r2SCAN run on trigonal NiAg4Al5 (space group P3m1) finished: a = 2.880 Å, unit cell dimension c = 21.75 Å, crystal density = 6.645 g/cm^3, mean nearest-neighbour distance = 2.668 Å, shortest center-to-vertex distance in the Al coordination polyhedron = 2.436 Å, maximum distance from Al to its first-shell neighbors = 2.880 Å
Stillinger-Weber (force field) run on Cd2Hg3ZnS6 (space group Cm), at 4 GPa finished: V/N = 22.8 Å3/atom
HSE06 run on orthorhombic Cd2Mg3S3Se2 (space group Imm2) finished: calculated Eg^dir = 2.831 eV
PBEsol run on tetragonal Y2Ni4AlGe3 (space group P-4m2) finished: elastic constant C33 = 194.0 GPa, elastic constant C44 = 64.92 GPa, isotropic Poisson ratio (VRH) = 0.318, aggregate compressional wave velocity VP = 5.464 km s⁻¹, aggregate shear-wave velocity VS = 2.825 km s⁻¹, θD^el = 377.8 K
MS-B86bl run on monoclinic Pb2SiS4 (space group P2_1/m) finished: conduction-band effective mass = 0.44 m_0
r²SCAN+D3(BJ)-ATM run on C18H8N4O2 (space group C2/m), -1% uniaxial strain along [100] finished: calculated bandgap energy = 1.74 eV
r2SCAN run on cubic Mn4N (space group Pm-3m) finished: density of states within about 0.2 eV of the Fermi energy = 0.855 states/eV per atom, degree of spin polarisation around EF = -65.79 %, largest on-site spin moment = 3.898 μB; vs measured: ordered moment 3.85 μB (ε, for Mn, 77 K, Mn I site, neutron diffraction)
vdW-DF-cx run on orthorhombic Cr2OSeBr2 (space group Pmmn), at 1 GPa finished: magnetic moment per atom = 1.00 μB/atom
r2SCAN run on rhombohedral RbIF6 (space group R-3m) finished: ΔEf = -2.04 eV/atom
SCAN run on orthorhombic YPt2B2 (space group Fddd) finished: density of states within about 0.2 eV of the Fermi energy = 0.370 states/eV per atom
HSE06 run on trigonal NbMo2O8 (space group P-3m1) finished: calculated bandgap energy = 0.00 eV
r2SCAN run on CdInSbS (space group R3m) finished: V/N = 30.3 Å3/atom